Computed values

Within PBE0@PBE, SrZrO3 (strontium zirconium oxide) (#99) is found to have a calculated E_g (direct) of 6.325 eV.

Within PBEsol0, PbAs2S4 (#62) ((010) biaxial strain, ε = +1.5%) is found to have a calculated band-gap energy of 2.13 eV.